Simulation summary

At the HSE06 with spin–orbit coupling level, hole carriers in tetragonal B2Mg2Rh5Ti (P4/mbm, #127) shows a maximum PF/τ at 600 K of 0.062 ×10¹⁰ W/(m K² s) and a maximum PF/τ at 900 K of 1.2 ×10¹⁰ W/(m K² s).

According to HSE06 with spin–orbit coupling, CB electrons in tetragonal S4SnZn2 (I-42m, #121) has a peak relaxation-time-normalized power factor at 300 K with S at least 100 μV K⁻¹ in absolute value of 2.1 ×10¹⁰ W/(m K² s), a peak relaxation-time-normalized power factor at 600 K with S at least 100 μV K⁻¹ in absolute value of 5.5 ×10¹⁰ W/(m K² s) and a peak relaxation-time-normalized power factor at 900 K with S at least 100 μV K⁻¹ in absolute value of 13 ×10¹⁰ W/(m K² s).